intermediate species in the vapor-phase ligand exchange of ScBr3 with Al(CH3)3 producing Sc(CH3)Br2 and Al(CH3)2Br, singlet, with both the old and the new bonds by r²SCAN-D4//ωB97X-D3(BJ) (remark: not checked against measurements) → enthalpy relative to the separated reactants at 298 K -142.3 kJ mol⁻¹
the reactant complex of the gas-phase protolysis MoH2Cp2 + HCl → MoH2CpCl + CpH, singlet by PW6B95-D3(BJ)//ωB97X-D3(BJ) (remark: not checked against measurements) → enthalpy relative to the separated reactants at 298 K -32.6 kJ mol⁻¹
entrance-channel complex of the gas-phase ScBr3 + HI → ScBr2I + HBr protolysis, singlet by r²SCAN-D4//ωB97X-D3(BJ) (remark: not checked against measurements) → enthalpy relative to the separated reactants at 298 K -56.7 kJ mol⁻¹
the reactant complex of the gas-phase oxidative addition CuCl + HI → CuHClI, singlet by ωB97M-V//ωB97X-D3(BJ) (remark: not checked against measurements) → enthalpy relative to the separated reactants at 298 K -89.3 kJ mol⁻¹
pre-reactive complex in the gas-phase insertion reaction of ScCl3 with SiCl2 to give Sc(SiCl3)Cl2, singlet by ωB97M-V//ωB97X-D3(BJ) (remark: not checked against measurements) → enthalpy relative to the separated reactants at 298 K -119.8 kJ mol⁻¹
reactant complex of the gas-phase abstraction Rh(MeCp)(chd) + H → Rh(cyclo[C(CH2)CHCHCHCH])(chd) + H2, doublet; chd: 1,3-cyclohexadiene by PBE0-D3(BJ)//ωB97X-D3(BJ) (remark: not checked against measurements) → enthalpy relative to the separated reactants at 298 K -105.9 kJ mol⁻¹
gas-phase intermediate on the protolysis route from MoO2I2 + N2H4 to MoO2(NH2NH)I + HI, singlet, whose only reacting bonds are the old H-N and the new Mo-N by PBE0-D3(BJ)//ωB97X-D3(BJ) (remark: not checked against measurements) → enthalpy relative to the separated reactants at 298 K -13.0 kJ mol⁻¹
product complex of the gas-phase ligand exchange IrCp(CO)2 + Al(CH3)3 → Ir(CH3)(CO)2 + Al(CH3)2Cp, singlet by r²SCAN-D4//ωB97X-D3(BJ) (remark: not checked against measurements) → enthalpy relative to the separated reactants at 298 K -20.6 kJ mol⁻¹
intermediate species in the vapor-phase ligand exchange of Ir(CH2CHCH2)(CO)3 with Si2H6 producing IrH(CO)3 and CH2CHCH2SiH2SiH3, singlet, whose only reacting bonds are the old Ir-C and the new Ir-H by PW6B95-D3(BJ)//ωB97X-D3(BJ) (remark: not checked against measurements) → enthalpy relative to the separated reactants at 298 K -36.8 kJ mol⁻¹
TaI4···HI product complex formed by gas-phase abstraction from TaI5 by atomic hydrogen, doublet by r²SCAN-D4//ωB97X-D3(BJ) (remark: not checked against measurements; strong spin-orbit coupling is left out) → enthalpy relative to the separated reactants at 298 K -108.0 kJ mol⁻¹
intermediate species in the vapor-phase ligand exchange of RhF6 with SiH2Cl2 producing RhClF5 and SiH2ClF, quartet, whose only reacting bonds are the old Rh-F and the new Si-F, off the path by r²SCAN-D4//ωB97X-D3(BJ) (remark: not checked against measurements) → enthalpy relative to the separated reactants at 298 K -9.8 kJ mol⁻¹
the reactant complex of the gas-phase ligand exchange CuI + SiH2Cl2 → CuCl + SiH2ClI, singlet by PBE0-D3(BJ)//ωB97X-D3(BJ) (remark: not checked against measurements) → enthalpy relative to the separated reactants at 298 K -78.0 kJ mol⁻¹
reactant complex of the gas-phase ligand exchange WH2Cp2 + AlCl3 → WHCp2Cl + AlHCl2, singlet by PBE0-D3(BJ)//ωB97X-D3(BJ) (remark: not checked against measurements) → enthalpy relative to the separated reactants at 298 K -155.7 kJ mol⁻¹
RhCl(CO)2···SiHCl3 precursor complex on the gas-phase silylation pathway to Rh(SiCl3)(CO)2 + HCl, singlet by PW6B95-D3(BJ)//ωB97X-D3(BJ) (remark: not checked against measurements) → enthalpy relative to the separated reactants at 298 K -60.5 kJ mol⁻¹
prereaction complex for the ligand exchange TaF5(g) + SiH2Cl2(g) → TaHF4(g) + SiHCl2F(g), singlet by r²SCAN-D4//ωB97X-D3(BJ) (remark: not checked against measurements) → enthalpy relative to the separated reactants at 298 K -28.4 kJ mol⁻¹
prereaction complex for the ligand exchange MoOCl4(g) + AlH3(g) → MoH(O)Cl3(g) + AlH2Cl(g), singlet by r²SCAN-D4//ωB97X-D3(BJ) (remark: not checked against measurements) → enthalpy relative to the separated reactants at 298 K -86.3 kJ mol⁻¹